wurtzite GaN, Ga_N defect, charge +2, spin 1, about C3v symmetry, nucleus: Ga with 4 N at 1.92 to 1.95 Å, 5.01 Å from the atom with the most spin, mean of 6 alike
functional: HSE06 hybrid DFT
⁶⁹Ga quadrupolar coupling constant C_Q: -9.50 MHz
electric field gradient asymmetry parameter: 0.54
local spin population from Voronoi analysis: 0.007 electrons
s-projected spin magnetization within the atom's PAW sphere: 0.002 electrons
integrated p spin density inside the atomic PAW sphere: 0.004 electrons
d-projected spin magnetization within the atom's PAW sphere: 0.003 electrons

HfO₂:Ca (3.12 cat%) in the monoclinic P21/c phase with compensating V_O on 1.56% of sites, film constrained in plane to the (111) net of the polar phase, biaxially strained by +3%, own lowest-energy orientation, alloy modeled by one Hf₃₁CaO₆₃ SQS
functional: GGA-PBEsol
remark: not checked against measurements
shortest cell edge in the pseudocubic setting: 4.963 Å
intermediate pseudocubic lattice parameter: 5.134 Å
longest pseudocubic lattice parameter: 5.327 Å

α-cristobalite SiO2(101) with 4.9 NH2 per nm², band of the free N-H stretch of weakly hydrogen-bonded NH2 bonded to Hf and Si (one mode per cell) at the reacting site after the step N-H* + Hf(NEtMe)4 → N-Hf(NEtMe)3* + HNEtMe, 1.6 nm² cell
functional: r²SCAN+rVV10
remark: such values missed their lab check in r2SCAN+rVV10; one of several forms of this termination; the product may have lower forms
harmonic vibrational frequency: 3447 cm⁻¹
harmonic wavenumber with deuterium substituted for hydrogen: 2527 cm⁻¹

amorphous HfO2 with 6.7 OH per nm², reaction aniline → aniline* (which only swaps a proton with the surface), 1.19 nm² cell, gas at 10 Pa
functional: transition-state theory on r²SCAN+rVV10
remark: this method missed its lab check on sticking probabilities; one patch of a glass that a learned potential made; other bonds change too; the product can fall back, so it assumes a further step that takes 1 s; the saddle may be that of another motion; the step only swaps a proton, and leaves the molecule whole; with estimated vibrations
lg(r_net / s⁻¹) per site, competing pathways excluded, T = 150 °C: -0.1
lg(r_net / s⁻¹) per site, competing pathways excluded, T = 250 °C: -1.1
lg(r_net / s⁻¹) per site, competing pathways excluded, T = 350 °C: -3.2
lg(r_net / s⁻¹) per site, competing pathways excluded, T = 450 °C: -4.7

a-InGaO (In:Ga = 1:1), O atom (bonded to 1 In and 2 Ga; 2.74 Å from the defect) (the lower in coupling of 2 such) at an O vacancy (charge 0; the missing O was bonded to 1 In and 2 Ga; nearest metals Ga at 1.5 Å, Ga at 1.6 Å, In at 2.3 Å, In at 3.5 Å and Ga at 3.6 Å)
functional: LAK on r²SCAN geometries
remark: such values missed their lab check; a learned potential made the glass; includes a lasting rearrangement of the glass
C_Q(¹⁷O): 3.82 MHz

a-InGaO (In:Ga = 1:2), O atom (neighbours Ga at 1.84 Å (which has 5 O), Ga at 1.87 Å (5 O), In at 2.19 Å (6 O); H at 2.29 Å; 2.29 Å from the defect) at interstitial H (charge 0; as H on metal; nearest metals Ga at 2.0 Å, Ga at 2.7 Å, Ga at 2.8 Å, Ga at 3.0 Å and Ga at 3.1 Å)
functional: r2SCAN meta-GGA
remark: a learned potential made the glass; this form is never the stable one in HSE06
oxygen-17 isotropic hyperfine coupling (HFC): -19.7 MHz
principal value of A(¹⁷O) with the smallest magnitude: -10.9 MHz
intermediate-magnitude principal value of the ¹⁷O hyperfine tensor: -11.0 MHz
largest-magnitude principal value of the ¹⁷O hyperfine tensor: -37.2 MHz

amorphous InGaZnO₄ with a low mass density of 5.24 g cm⁻³, O atom (bonded to 3 In and 1 Zn; 3.32 Å from the defect) at an O vacancy holding one H (charge +1; as H on metal; the missing O was bonded to 1 In, 1 Ga and 1 Zn; nearest metals Ga at 1.6 Å, Zn at 2.1 Å, In at 2.5 Å, Zn at 3.0 Å and In at 3.6 Å)
functional: HSE06 on r²SCAN geometries
remark: such values missed their lab check; a learned potential made the glass
C_Q(¹⁷O): 3.66 MHz

the gas-phase dissociation RuF(CO)3 → RuF(CO)2 + CO
functional: PBE0-D3(BJ)//ωB97X-D3(BJ)
remark: not checked against measurements
D_0: 1.14 eV